monoclinic Ba<sub>2</sub>Pd<sub>6</sub>ZnGa in C2/m
functional: r2SCAN meta-GGA
states at the Fermi level per eV per atom of its element (Ba 5d): 0.23
states at the Fermi level per eV per atom of its element (Pd 4d): 0.13
states at the Fermi level per eV per atom of its element (Zn 3d): 0.007
states at the Fermi level per eV per atom of its element (Ga 4s): 0.049
states at the Fermi level per eV per atom of its element (Ga 4p): 0.55

tetragonal Sc<sub>3</sub>PdAu<sub>2</sub> in P4/mmm
functional: r2SCAN meta-GGA
absorption of a small sphere in water (400 to 700 nm): 29 μm²/μm³
absorption of a small sphere in water (700 to 1350 nm): 7.6 μm²/μm³

PdIn in C2/m
functional: r2SCAN meta-GGA
permittivity at 633 nm (ε1): -7.3
permittivity at 633 nm (ε2): 11

La5PtZn2 in Pbam
functional: r2SCAN meta-GGA
calculated band gap: 0.00 eV

trigonal MgNb<sub>3</sub>Co<sub>8</sub> in P3m1
functional: r2SCAN meta-GGA
volume: 13.0 Å³/atom

Ni9PtGe2 in P4/mmm
functional: r2SCAN meta-GGA
width of hyperbolic range: 0.00 eV
mean interband ε2 from 800 to 2500 nm: 65

orthorhombic KV<sub>2</sub>O<sub>4</sub>(IO<sub>3</sub>)<sub>3</sub> in Ima2
functional: r2SCAN meta-GGA
mean Bader basin volume (K): 22.1 Å³
mean Bader basin volume (V): 6.5 Å³
mean Bader basin volume (I): 15.4 Å³
mean Bader basin volume (O): 15.4 Å³

monoclinic Ag<sub>2</sub>Sb in C2/m
functional: r2SCAN meta-GGA
states at the Fermi level: 0.33 per eV per atom

SmBi3S6 in P21/m
functional: HSE06 hybrid DFT
remark: 4f levels left out
calculated least direct gap: 2.00 eV

Mg5Ag4Au in P4/mmm
functional: r2SCAN meta-GGA
reflectance (450 nm): 84 %
reflectance (550 nm): 79 %
reflectance (633 nm): 74 %
reflectance (650 nm): 72 %

Ni3Sb2Se2 in C2/m
functional: r2SCAN meta-GGA
volume: 17.9 Å³/atom

monoclinic NiPdAu<sub>2</sub>Bi<sub>6</sub> in P2<sub>1</sub>/c
functional: r²SCAN+rVV10
nearest neighbours (Ni–Bi): 2.63 Å
nearest neighbours (Pd–Bi): 2.80 Å
nearest neighbours (Au–Bi): 2.83 Å

monoclinic Ca<sub>3</sub>Ni<sub>2</sub>Ge<sub>4</sub> in C2/m
functional: r2SCAN meta-GGA
unscreened plasma energy of free electrons: 3.38 eV
least unscreened plasma energy over polarisations: 2.17 eV
lowest plasmon: 14.60 eV
sunlight absorbed by an opaque piece: 49 %
daylight through a 10 nm film: 34 %
width of hyperbolic range: 0.00 eV

La3SbAs in Pnma
functional: r²SCAN+rVV10
mean Bader charge (La): 1.23 e
mean Bader charge (Sb): -1.81 e
mean Bader charge (As): -1.87 e

tetragonal ZrV<sub>4</sub>Mo<sub>5</sub> in P4/mmm
functional: r2SCAN meta-GGA
mean Bader charge (Zr): 0.98 e
mean Bader charge (V): 0.64 e
mean Bader charge (Mo): -0.71 e

triclinic Bi<sub>3</sub>B<sub>6</sub>O<sub>14</sub> in P1
functional: r2SCAN meta-GGA
elastic constant (C11): 188 GPa
elastic constant (C12): 41.5 GPa
elastic constant (C13): 24.5 GPa
elastic constant (C22): 126 GPa
elastic constant (C23): 38.8 GPa
elastic constant (C33): 152 GPa